Simulation summary

r²SCAN+rVV10 gives C30H38N6O2 [P-1] an electron mass (at 2° from a) of 0.82 m_e, an electron mass (along [01−1]) of 9.3 m_e and an electron mass (at 21° from [011]) of 30 m_e.